DFT results

CH3CH2I adsorbed on the Ir(111) surface precovered with 2.9 × 10^14 CH2CHCH2/cm², A = 1.03 nm² / optB88-vdW//rev-vdW-DF2 (remark: the same calculation in rev-vdW-DF2 missed its lab check on clean surfaces) / E_ads (negative if bound): -0.81 eV / ΔΔE_ads vs. clean surface (positive = weaker binding): 0.33 eV